A K_In center in InAlP₂ (P-4m2, no. 115) was studied in DD-RSH-CAM (remark: this charge state isn't settled), where its minimum K–P interatomic distance in charge state +2 equals 2.93 Å and its Δr(K) from the lattice site, q = +2 equals 0.86 Å.